Simulation summary

RPBE at r²SCAN's lattice run on zincblende gallium arsenide, N_{As}-Si_{As} complex, Cs geometry, charge q = -1 finished: ⟨d(N–Ga)⟩ (defect N, 4 neighbors, 64-site cell, 1 k-point) = 2.083 Å, ⟨d(Si–Ga)⟩ (defect Si, 4 neighbors, 64-site cell, 1 k-point) = 2.387 Å